First-principles data

We ran r2SCAN+U on LaCrIrO6 (P-31c) (at 600 K) and found that its lattice thermal conductivity along the a axis is 2.5 W/mK, its phonon thermal conductivity along b is 2.5 W/mK and its κ_lat (c axis) is 2.1 W/mK.
We ran r2SCAN+U on Bi2FeSnO6 (P2_1/c) (at 300 K) and found that its lattice thermal conductivity along the a axis is 1.8 W/mK, its phonon thermal conductivity along b is 1.6 W/mK and its κ_lat (c axis) is 1.9 W/mK.